cubic Ca₂Pt in #225 by hybrid DFT (HSE06) => theoretical electronic band gap 0.0 eV
monoclinic Cd₅Hg₂STe₆ in #8, -1.2% biaxial strain in the (001) plane by hybrid DFT (HSE06) => theoretical Eg^dir 0.976 eV, strain energy 1.197 meV atom⁻¹, avg. in-plane stress (+ = tension) -0.668 GPa